We ran r2SCAN on monoclinic Sc₂Te₃ in C2/c and found that its modulus of rigidity (Hill average) is 28.17 GPa, its isotropic Young's modulus in the Voigt–Reuss–Hill (VRH) scheme is 68.86 GPa, its Poisson's ratio νH in the Hill approximation is 0.222, its aggregate compressional wave velocity VP is 3.908 km s⁻¹ and its transverse wave speed cT in a polycrystalline solid is 2.335 km s⁻¹.

We ran PET-OMat-S (machine-learned potential) on tetragonal Rb₃AuI₂ in I4/mmm (remark: without LO-TO splitting) and found that its highest Γ-point phonon frequency is 73 cm⁻¹.